* (10-11)-oriented MgIr3Si7 surface in R-3c, IrSi-terminated, with Mg beneath: r²SCAN work function 4.4 eV
* (100)-oriented Ni2Pt3Zn surface in P4/mmm, terminated by 3 Pt, with Ni2Zn beneath: r²SCAN work function 4.7 eV
* (110)-oriented A15 Ta3Sb surface, Ta-terminated, with Ta and Ta beneath: r²SCAN work function 3.5 eV
* (100)-oriented ReFeP surface in Pnma, P-terminated, with Fe beneath: r²SCAN work function 4.8 eV
* gamma-Nb4N3 in I4/mmm, (001) surface, ending in Nb2N over Nb: r²SCAN work function 3.2 eV
* Zr2Sb in I4/mmm, (101) surface, ending in Zr over Zr and Sb: r²SCAN work function 3.1 eV
* (111)-oriented SrCaCuGeSi2 surface in Fmmm, GeSi-terminated, with SrCa beneath: r²SCAN work function 3.7 eV
* silver hollandite (AgMn4O8), (100) facet, Ag-terminated, with O beneath: r²SCAN work function 4.5 eV
* IrAl3 in P63/mmc, (10-11) surface, ending in Al over 2 Al: r²SCAN work function 4.2 eV
* Zr2Ni2Sn in P4/mbm, (201) surface, ending in Ni over Zr: r²SCAN work function 3.9 eV
* MgTi5O10 in P21/m, (010) surface, ending in 2 O over Ti2O2: r²SCAN work function 4.0 eV
* (100)-oriented EuRhGe3 surface in I4mm, EuRhGe3-terminated, with EuRhGe3 beneath: r²SCAN work function 4.0 eV
* (11-1)-oriented CaCu2GaF8 surface in C2/m, terminated by a half-occupied layer of Ca, with F beneath: r²SCAN work function 5.1 eV
* (110)-oriented Ti4TaC4 surface in I4/m, terminated by a half-occupied layer of Ta, with TiC beneath: r²SCAN work function 3.2 eV
* (001)-oriented Nb2RuB2 surface in P4/mnc, terminated by 4 Nb, with Ru beneath: r²SCAN work function 4.5 eV
* (100)-oriented CaCu surface in P21/m, Ca-terminated, with Cu and Ca beneath: r²SCAN work function 2.7 eV
* (100)-oriented Ti2Co6B surface in Fm-3m, terminated by a half-occupied layer of Co, with Co4B beneath: r²SCAN work function 4.4 eV
* (001)-oriented Ho2AlSi2 surface in Immm, Ho-terminated, with AlSi2 beneath: r²SCAN work function 2.5 eV
* (100)-oriented SnGe3 surface in P-4m2, terminated by 2 Ge, with SnGe beneath: r²SCAN work function 4.6 eV
* (001)-oriented NbCoAs surface in Pnma, Co-terminated, with As beneath: r²SCAN work function 4.2 eV
* (110)-oriented Mn2Co21B6 surface in Fm-3m, Co-terminated, with 4 Co beneath: r²SCAN work function 4.8 eV
* WBe12 in I4/mmm, (100) surface, ending in WBe4 over Be: r²SCAN work function 5.1 eV
* LaPdSnGe in Cmcm, (131) surface, ending in Pd over LaSn: r²SCAN work function 3.9 eV
* (100)-oriented Sc5NiZn4 surface in P4/mmm, NiZn4-terminated, with 5 Sc beneath: r²SCAN work function 4.3 eV